Calculated properties

Y3Ru2Sn in P4/mmm / DFT-PBEsol / cell volume per atom 21.1 Å³ per atom
KRhSe2 in R-3m, +1% uniaxial strain along [0001] / DFT-HSE06 / unit-cell parameter a 3.821 Å / c 21.72 Å / ρ 5.442 g cm⁻³ / average nearest-neighbor distance 2.705 Å / shortest Se nearest-neighbour distance 2.518 Å / longest center-to-vertex distance in the Se coordination polyhedron 2.518 Å